{"formula": "amorphous ternary oxide containing indium and zinc in a mole ratio of 5 to 1", "case": "In atom (bonded to 5 O at 2.07 to 2.37 Å), melt-quench model no. 4, without defects", "xc": "HSE06 on r2SCAN geometries", "remark": "such values missed their lab check, which had only other elements; a learned potential made the glass", "quadrupole coupling C_Q of ¹¹⁵In [MHz]": -203}
{"formula": "amorphous In-Ga-Zn oxide (In:Ga:Zn = 4:1:1)", "case": "In atom (bonded to 6 O; 3.99 Å from the defect) at interstitial H (charge -1; as H on metal; nearest metals In at 1.8 Å, In at 3.1 Å, In at 3.4 Å, In at 3.5 Å and In at 3.5 Å)", "xc": "r2SCAN meta-GGA", "remark": "such values missed their lab check, which had only other elements; a learned potential made the glass; usually not the lowest form at this charge", "quadrupole coupling C_Q of ¹¹⁵In [MHz]": 226, "field-gradient asymmetry η": 0.32}
{"formula": "amorphous In-Zn oxide (In:Zn = 2:1)", "case": "In atom (bonded to 5 O; 3.60 Å from the defect) at an O vacancy (charge +2; the missing O was bonded to 3 In; nearest metals In at 2.3 Å, In at 2.3 Å, In at 2.4 Å, Zn at 3.1 Å and In at 3.6 Å)", "xc": "HSE06 on r2SCAN geometries", "remark": "such values missed their lab check, which had only other elements; a learned potential made the glass", "quadrupole coupling C_Q of ¹¹⁵In [MHz]": 245}
{"formula": "amorphous oxide with a metal composition of In:Ga:Zn = 10:1:1", "case": "In atom (bonded to 5 O; 2.79 Å from the defect) at an O vacancy with one H 2.7 Å away (charge -1; as H on metal; the missing O was bonded to 3 In; the metals nearest to the vacant site are Ga at 1.6 Å, In at 2.1 Å, In at 2.1 Å, In at 2.2 Å and In at 3.9 Å)", "xc": "LAK on r2SCAN geometries", "remark": "such values missed their lab check, which had only other elements; a learned potential made the glass; it may ionize in a larger cell; metals trap two of the electrons, and in HSE06 such forms are almost never as stable as charge +1", "quadrupole coupling C_Q of ¹¹⁵In [MHz]": -173}
{"formula": "amorphous oxide with a metal composition of In:Ga:Zn = 2:1:3", "case": "In atom (bonded to 6 O; 2.61 Å from the defect) at interstitial H (charge +1; as a hydroxyl; nearest metals Zn at 2.4 Å, Zn at 2.4 Å, In at 2.5 Å, In at 2.6 Å and In at 2.7 Å)", "xc": "r2SCAN meta-GGA", "remark": "such values missed their lab check, which had only other elements; a learned potential made the glass; the sign means little, as η is near 1", "quadrupole coupling C_Q of ¹¹⁵In [MHz]": -135, "field-gradient asymmetry η": 0.93}
{"formula": "amorphous oxide with a metal composition of In:Ga:Zn = 3:1:1", "case": "In atom (bonded to 6 O; 3.16 Å from the defect) at interstitial H (charge +1; as a hydroxyl; nearest metals Ga at 2.4 Å, In at 2.6 Å, Ga at 2.6 Å, In at 2.9 Å and In at 2.9 Å)", "xc": "LAK on r2SCAN geometries", "remark": "such values missed their lab check, which had only other elements; a learned potential made the glass", "quadrupole coupling C_Q of ¹¹⁵In [MHz]": 160}
{"formula": "amorphous form of In₂O₃", "case": "In atom (bonded to 5 O; 2.60 Å from the defect) at two interstitial H from a split H2 (charge 0; as one H on metal and a hydroxyl; the metals nearest to either H are In at 1.9 Å, In at 2.1 Å, In at 2.6 Å, In at 2.6 Å and In at 3.1 Å)", "xc": "LAK on r2SCAN geometries", "remark": "such values missed their lab check, which had only other elements; a learned potential made the glass; includes a lasting rearrangement of the glass", "quadrupole coupling C_Q of ¹¹⁵In [MHz]": -323}
{"formula": "amorphous ternary oxide containing indium and zinc in a mole ratio of 1 to 2", "case": "In atom (bonded to 6 O; 2.54 Å from the defect) at an O vacancy holding two H (charge +2; as one H on metal and a hydroxyl; the missing O was bonded to 2 In and 2 Zn; nearest metals Zn at 1.9 Å, In at 2.4 Å, Zn at 2.7 Å, In at 2.7 Å and Zn at 3.1 Å)", "xc": "r2SCAN meta-GGA", "remark": "such values missed their lab check, which had only other elements; a learned potential made the glass", "quadrupole coupling C_Q of ¹¹⁵In [MHz]": -142, "field-gradient asymmetry η": 0.58}
{"formula": "amorphous In-Ga oxide (In:Ga = 2:1)", "case": "In atom (bonded to 4 O; to 5 O without the defect; 2.23 Å from the defect) at an O vacancy with one H 4.3 Å away (charge -1; as H on metal; the missing O was bonded to 2 In and 1 Ga; the metals nearest to the vacant site are In at 1.8 Å, In at 2.0 Å, In at 2.2 Å, In at 2.3 Å and In at 3.8 Å)", "xc": "LAK on r2SCAN geometries", "remark": "such values missed their lab check, which had only other elements; a learned potential made the glass; it may ionize in a larger cell; metals trap two of the electrons, and in HSE06 such forms are almost never as stable as charge +1", "quadrupole coupling C_Q of ¹¹⁵In [MHz]": 235}
{"formula": "amorphous oxide with a metal composition of In:Ga:Zn = 2:3:1", "case": "In atom (bonded to 6 O; 3.82 Å from the defect) at interstitial H (charge -1; as a hydroxyl; nearest metals Zn at 2.4 Å, Ga at 2.6 Å, In at 2.7 Å, In at 2.8 Å and Ga at 3.0 Å)", "xc": "HSE06 on r2SCAN geometries", "remark": "such values missed their lab check, which had only other elements; a learned potential made the glass; it may ionize in a larger cell; metals trap two of the electrons, and in HSE06 such forms are almost never as stable as charge +1", "quadrupole coupling C_Q of ¹¹⁵In [MHz]": -94}
{"formula": "amorphous In-Ga oxide (In:Ga = 1:1)", "case": "In atom (with a share of the trapped electrons; neighbours O at 2.08, 2.10, 2.12 and 2.19 Å; nearest metal In at 3.00 Å; 1.97 Å from the defect) at an O vacancy (charge 0; the missing O was bonded to 3 In and 1 Ga; nearest metals In at 1.6 Å, In at 2.0 Å, Ga at 2.4 Å, In at 2.4 Å and In at 3.7 Å)", "xc": "LAK on r2SCAN geometries", "remark": "such values missed their lab check, which had only other elements; a learned potential made the glass", "quadrupole coupling C_Q of ¹¹⁵In [MHz]": 193, "field-gradient asymmetry η": 0.81}
{"formula": "amorphous ternary oxide containing indium and gallium in a mole ratio of 1 to 2", "case": "In atom (bonded to 6 O; 3.06 Å from the defect) at interstitial H (charge -1; as a hydroxyl; nearest metals Ga at 2.5 Å, In at 2.7 Å, Ga at 2.8 Å, Ga at 3.0 Å and In at 3.1 Å)", "xc": "r2SCAN meta-GGA", "remark": "such values missed their lab check, which had only other elements; a learned potential made the glass; metals trap two of the electrons, and in HSE06 such forms are almost never as stable as charge +1; the sign means little, as η is near 1", "quadrupole coupling C_Q of ¹¹⁵In [MHz]": 111, "field-gradient asymmetry η": 0.93}